Calculated properties

amorphous oxide of Ga and Zn in the atomic ratio 5:1, O atom (neighbours Ga at 1.91 Å (which has 4 O), Ga at 1.93 Å (5 O), Ga at 1.99 Å (5 O)), quenched sample no. 2, free of defects, convolved with a 1 eV broadening function, energies calibrated on the observed peak of ZnO; r2SCAN with a full core hole (remark: not checked against measurements; a learned potential made the glass); maximum cross-section σ_max of the 1st of 3 O K-edge absorption peaks: 1.30 Mb; O K-edge absorption cross section at the 2nd of 3 peaks: 0.57 Mb; O K-edge XANES intensity at the top of peak 3 of 3 (as a cross section): 0.85 Mb
amorphous oxide of In and Ga in the atomic ratio 2:1, O atom (neighbours In at 2.11 Å (which has 6 O), In at 2.18 Å (4 O), In at 2.24 Å (5 O), In at 2.52 Å (7 O); 3.46 Å from the defect) at an O vacancy holding one H (charge -1; as H on metal; the missing O was bonded to 2 In and 2 Ga; nearest metals In at 1.6 Å, In at 2.0 Å, Ga at 2.2 Å, Ga at 3.0 Å and Ga at 3.3 Å); r²SCAN (remark: not checked against measurements; a learned potential made the glass; it may ionize in a larger cell; metals trap two of the electrons, and in HSE06 such forms are almost never as stable as charge +1; includes a lasting rearrangement of the glass; without the cell's charged background, about 0.2 eV higher per unit of positive charge; with the core hole its sign may differ); O 1s BE shift (initial state only) vs. mean O BE of the defect-free film: -0.74 eV; defect-induced initial-state shift in the O 1s binding energy of the same atom: -0.51 eV
ZrSiO4 (I41/amd, tetragonal), point defect P(Si), charge 0, spin 1/2, about Cs symmetry, nucleus: O with 1 P at 1.55 Å and 2 Zr at 2.24 to 2.35 Å, 4.35 Å from the atom with the most spin, mean of 2 alike; DD-PBE0 on HSE06 geometries (remark: this charge is never the stable one); isotropic hyperfine interaction with the oxygen-17 nucleus: -2.64 MHz; anisotropic ¹⁷O hyperfine coupling constant b (A∥ = a + 2b): -0.19 MHz; C_Q(¹⁷O): -5.55 MHz; spin density integrated over the atom's Voronoi cell: 0.001 electrons
amorphous Al2O3 on amorphous InGaZn4O7, O atom (bonded to 2 Zn at 1.89 to 1.96 Å and 1 In at 2.01 Å; 4.7 Å from the defect's centre; 6.3 Å into the amorphous InGaZn4O7 from the interface) at N on O's site with added H (charge 0; 6.8 Å into the amorphous InGaZn4O7 from the interface) in a stack; HSE (remark: one small model of the interface; includes a wider rearrangement of the stack); IAO partial charge on O in the ground state: -1.19 e
wurtzite-phase Al0.67Sc0.33N(0001) layer between two molybdenum (110) contacts held at the same potential, 8 cation planes thick, ordered alloy with zigzag chains of the rarer cation, bcc Mo strained to fit the film, single domain, with Ti in place of the metal of the electrode's first plane at its top interface, polarized away from the top interface; RPBE on r2SCAN+rVV10 geometries (remark: not checked against measurements); out-of-plane electric field E_film (negative if opposed to the polarization P): 5.1 MV/cm
IrO2 (P42/mnm, tetragonal), point defect Zn(Ir), rich limits from the elemental reference phases or the onset of spontaneous vacancy formation, neglecting secondary compound phases; r²SCAN (remark: not checked against measurements); heat of solution of bulk zinc at the Ir-rich limit: -0.86 eV; heat of solution of bulk zinc at the O-rich limit: -3.72 eV
CoCp2 adsorbed on Co/Si-terminated CoSi(100) precovered with 6.4 Cl per nm², lateral cell area: 1.56 nm²; r2SCAN+rVV10//rev-vdW-DF2 (remark: the same calculation in rev-vdW-DF2 missed its lab check on clean surfaces; includes a transfer of charge that depends on the cell, and is probably overstated; the slab's lower magnetic state isn't used); E_ad (negative = bound): -2.30 eV
Ta2Si (I4/mcm, tetragonal), isolated 1.17 nm thick (101) slab, 18-atomic-layer slab, both surfaces Ta-terminated, unrelaxed spacing of 0.34 Å to the subsurface Si layer, T = 300 K, transport along [1-1-1]; PBEsol + non-self-consistent spin-orbit coupling on rescaled r2SCAN geometries (remark: not checked against measurements); ballistic electrical conductance per unit transverse length: 3.48 G₀/nm; area-normalized ballistic conductance: 0.231 ×10¹⁵ S/m²; ratio of ballistic conductance per cross-sectional area to that of the bulk: 0.782; relative conductivity σ/σ_bulk (constant-τ approximation, same τ for both): 0.325
TaSi2 (P6222, hexagonal), interstitial carbon diffusion; r2SCAN+rVV10 on rescaled r2SCAN geometries (remark: not checked against measurements); classical energy barrier to three-dimensional migration (no ZPE): 0.81 eV; migration energy E_m for three-dimensional diffusion including r2SCAN ZPE: 0.75 eV
HfO2 on SiO2/Si(001), Si atom (bonded to 1 O at 1.61 Å and 3 Si at 2.33 to 2.35 Å; bonded to the added O; 7.5 Å into the Si from the Si/SiO2 interface at the channel's upper face) at interstitial O (charge 0; 6.5 Å into the Si from the Si/SiO2 interface at the channel's upper face) in a stack; PBEsol ΔSCF on HSE06 geometries (remark: atoms' shifts narrowly missed their lab check; one small model of the interface; the frozen core made Si's shifts 12% too large in test molecules); BE(Si 2p) − mean BE(Si 2p inside defect-free Si): 0.50 eV; ΔE_init(Si 2p) relative to the mean binding energy inside the defect-free Si: 0.21 eV; contribution of final-state effects to ΔE_B(Si 2p), measured from the mean E_B inside the Si without the defect: 0.29 eV
a-InGaZnO (In:Ga:Zn = 2:1:3), Ga atom (bonded to 4 O; 1.94 Å from the defect) at an O vacancy (charge +2; the missing O was bonded to 2 Ga and 2 Zn; nearest metals Ga at 1.9 Å, Zn at 2.4 Å, Ga at 2.4 Å, Zn at 2.5 Å and Zn at 3.6 Å); r²SCAN (remark: not checked against measurements; a learned potential made the glass; includes a lasting rearrangement of the glass; without the cell's charged background, about 0.2 eV higher per unit of positive charge; with the core hole its sign may differ); Ga 1s BE shift (initial state only) vs. mean Ga BE of the defect-free film: 0.28 eV; defect-induced initial-state shift in the Ga 1s binding energy of the same atom: 0.42 eV
zinc-blende Si0.5Ge0.5, point defect W(i), an ordered alloy, charge +1, spin 1/2, about C3v symmetry, nucleus: Si with 4 Ge at 2.40 to 2.41 Å, 6.04 Å from the atom with the most spin, mean of 3 alike; PBEsol on HSE06 geometries (remark: sensitive to the k-mesh); spin density integrated over the atom's Voronoi cell: 0.008 electrons
β-Si3N4(0001) with 6.0 OH and 6.0 NH per nm², after replacing 6.0 OH per nm² by Br, reaction OH(surface) + 1/2 Br2(g) → Br(surface) + 1/2 O2(g) + 1/2 H2(g), 1.50 nm² cell; r2SCAN+rVV10 (remark: not checked against measurements; the starting surface has a lower form); mean ΔE_rxn from zero up to this coverage: 2.29 eV
SiO2 glass with six Si atoms per OH group (represented by Si36O75H6), reaction Si-O + HBr → Si-Br + H-O of one molecule with one Si-O bond, for one 1.61 Å bond taken because it yields a low product, with the molecule placed alongside but not yet reacted, the attacked Si being bonded to 4 O and the leaving O to 2 Si at an angle of 141° to that bond; r2SCAN+rVV10 (remark: the glass is a bond-switching model); r(Si_attacked–O_leaving): 1.62 Å; Si···Br separation of the attacked centre and the guest molecule's Br: 3.76 Å; Br(molecule)–H(transferred) distance: 1.43 Å; distance d(O–H) between the leaving and transferred atoms: 2.28 Å
gas-phase ion-pair formation e⁻ + Al(NMe2)3 → Al(NMe2)2⁻ + NMe2⁺ (rearranged) + e⁻; CCSD(T)//ωB97X-D3(BJ) (remark: not checked against measurements); thermodynamic energy threshold E_thr at 0 K: 8.54 eV
O vacancy in amorphous In–Ga–Zn–O with a cation ratio In:Ga:Zn of 2:1:1, site-averaged (3 sites), O site coordinated by 2 In + 1 Ga, E_F = E_CBM, reference ½O2; HSE (remark: a learned potential made the glass; not checked against measurements); charged-state formation energy (q = +2): 3.41 eV
C at the Σ17 (530)[001] symmetric tilt grain boundary in bcc W, one solute atom per 0.88 nm²; RPBE (remark: only its sign in r2SCAN was checked against measurements); Rice-Wang change in cleavage work per impurity atom (negative when embrittling), impurity at its minimum-energy site on either cleaved surface: -0.66 eV
hydroxylated (101) face of α-cristobalite SiO2 with 4.9 OH nm⁻² present as single silanols, band of the Si-O stretch of O bonded to Hf and Si (mixed with the O-C stretch of CH3 bonded to O; one mode per cell) at the reacting site after the step O-H* + Hf(OMe)4 → O-Hf(OMe)3* + MeOH, A_cell = 1.6 nm²; rev-vdW-DF2 (remark: the product may have lower forms); mean bond distance of the stretching bonds: 1.615 Å
N adsorbed as a single atom on Ir(111) carrying 2.5 CH3C(NCH3)2 fragments/nm², 1.61 nm² cell, Me-amd: N,N'-dimethylacetamidinate; r2SCAN+rVV10//rev-vdW-DF2 (remark: the same calculation in rev-vdW-DF2 missed its lab check on clean surfaces; the clean surface's cell may differ in width); adsorption energy difference from the bare surface (positive if weaker): 0.02 eV
MnP-type NiSi with Sn substituted on Si sites at the (011) twin boundary, areal solute density 1/0.66 nm⁻²; RPBE (remark: not checked against measurements); E_seg,min (from a substitutional site in bulk NiSi, negative if bound): -0.13 eV
amorphous Ga2O3, O atom (bonded to 4 Ga; 2.34 Å from the defect) at an O vacancy (charge 0; the missing O was bonded to 3 Ga; nearest metals Ga at 1.4 Å, Ga at 1.7 Å, Ga at 2.5 Å, Ga at 3.3 Å and Ga at 3.4 Å); r²SCAN (remark: such values missed their lab check; a learned potential made the glass); NQCC C_Q for ¹⁷O: 2.59 MHz; asymmetry η_Q of the quadrupole coupling tensor: 0.89
zinc-blende InP (F-43m), P on In's site next to a vacancy of In, charge 0, spin 1/2, about Cs symmetry, nucleus: P with 4 In at 2.56 to 2.57 Å, 4.06 Å from the atom with the most spin; r2SCAN on HSE06 geometries (remark: a lower, rearranged state exists; the isotropic part lacks core polarization); A_iso(³¹P): 35.2 MHz; b(³¹P) (A∥ = a + 2b): 14.9 MHz
GaP, O(P)-O(P) complex, charge +2, C2v symmetry, local vibrational mode: the highest of 6 found about its light atoms, shared by the defect's O and O; PBEsol at r2SCAN's lattice; harmonic vibrational frequency (64-site supercell, single k-point): 439 1/cm
amorphous In-Ga-Zn oxide (In:Ga:Zn = 1:3:2), Ga atom (bonded to 4 O; 3.20 Å from the defect) (the higher in shift of 2 such) at an O vacancy holding one H (charge +1; as H on metal; the missing O was bonded to 3 Ga; nearest metals Ga at 1.8 Å, Ga at 1.8 Å, Ga at 3.3 Å, Ga at 3.4 Å and Ga at 3.4 Å); r²SCAN (remark: not checked against measurements; a learned potential made the glass; without the cell's charged background, about 0.2 eV higher per unit of positive charge; with the core hole its sign may differ); Ga 1s BE shift (initial state only) vs. mean Ga BE of the defect-free film: 0.04 eV; defect-induced initial-state shift in the Ga 1s binding energy of the same atom: -0.21 eV
Zn2SnO4 (P4122) with Ta at 1.5×10²¹ cm⁻³ on 12.5% of Sn sites, non-SOC calculation, ordered array of neutral impurities, host at its undoped r2SCAN lattice constants; LAK on r2SCAN geometries (remark: not checked against measurements); change in energy with doping of the lowest level arising from valence band edge splitting: -0.200 eV; VBM spectral weight (lowest split component): 10 %; doping shift ΔE_v of the second-lowest-energy component of the split VB edge: -0.071 eV; weight of the second-lowest split VBM level in the spectral function: 56 %; doping-induced shift of the third-lowest level into which the valence band edge splits: 0.021 eV; share of spectral weight in the third-lowest sublevel of the split VBM: 25 %
B on C's site with added H near the interface of SiO2 on 4H-SiC(11-20), 2.2 Å into the 4H-SiC from interface 1; HSE (remark: one site in one model); total spin magnetisation in charge state 0: 0.00 Bohr magnetons
hydroxyl-terminated monoclinic HfO2 (-111) (terminal OH: 2.3 nm⁻², bridging OH: 2.3 nm⁻², H2O: 2.3 nm⁻²), Cl atom (bonded to Mo; accepting 2 H bonds from O) of intact adsorbed MoO2Cl2, θ = 0.76 nm⁻²; r2SCAN+rVV10 (remark: a bond of the surface opens); chlorine–molybdenum bond length: 2.55 Å; d_min(H···A) for H-bonds accepted from O: 2.05 Å; vertical distance above the highest heavy atom of the adsorbate-free surface: 0.8 Å
4H-SiC (P63mc, hexagonal), v(Si)-S(C) complex, most stable configuration of each charge state; DD-r2SCAN (remark: the spin is unsure; not checked against measurements); relaxation volume in charge state 0: 7.7 Å³; strain derivative of the formation energy in charge state 0 under tensile biaxial strain in the (001) plane: -225 meV/%; slope of defect formation energy vs. axial tensile strain, uniaxial stress in the [100] direction, q = 0: -90 meV/%
quartz-type GeO2, v(O)-F(O) complex, most stable configuration of each charge state; r²SCAN (remark: not checked against measurements); defect relaxation volume in charge state -1 at E_F = E_VBM: -13.8 Å³; trace of the relaxation volume tensor for q = -1, E_F at the CBM: -20.4 Å³; rate of change of the formation energy with equibiaxial tensile strain in (001), charge -1, Fermi level at the top of the valence band: 39 meV/%; strain derivative of the defect formation energy for uniaxial stress along [100] (tensile strain positive), charge state -1, E_F at the VBM, minimum over defect orientations: 7 meV/%; max ∂E_form/∂ε for [100] uniaxial stress, tension positive, maximum taken over orientations, charge state q = -1, ε_F = VBM: 16 meV/%
CH3CH2I* → CH3CHI* + H* on Mo(110) precovered with 3.6 PF3/nm², lateral cell area: 1.12 nm²; harmonic transition-state theory on r2SCAN+rVV10//rev-vdW-DF2 (remark: the same calculation in rev-vdW-DF2 missed its lab check on clean surfaces' barriers; the path may rise further; any barrier to entering the layer is left out; only an estimate, as no saddle converged; further bonds break past the saddle); log10 of the reactive sticking coefficient at 300 °C, neglecting site blocking by the layer: -0.1
polar orthorhombic (Pca21) HfO2 with N on 1.56% of the anion sites and F on 1.56% of the anion sites, stress-free, Hf32O62NF cell, uniform polarization reversal through the tetragonal structure; r2SCAN+rVV10 (remark: not checked against measurements); ferroelectric switching barrier: 86.1 meV per formula unit; total energy change on polarization reversal with the dopant configuration frozen: 2.3 meV per formula unit; ½ΔP on switching, c-axis component: 52.2 μC/cm2
the gas-phase reaction Hf(MeCp)2(CH3)2 + cyclo[OSiH2OSiH2] → Hf(OSiH2OSiH2(cyclo[C(CH3)CHCHCHCH]))(MeCp)(CH3)2, second reactant: a molecular model of a siloxane ring of two Si; surface modeled: silica; ωB97X-D3(BJ); entropy of activation at 298 K and 1 bar (singlet pathway, from separated reactants): -181.9 J/(mol K); ΔZPVE from the separated reactants to the singlet TS: 1.9 kJ mol⁻¹